Formula; System; Functional; Remark; Mean F-Ge ICOHP for added F bonded to 1 Ge [eV]; ⟨ICOBI⟩(F–Ge), added F, CN_Ge = 1
Ge(100)-(2×1), with one H on each dimer atom, after replacing 6.3 H per nm² by F; 1.28 nm² cell; r²SCAN+rVV10; from a provisional projection; -7.13; 0.70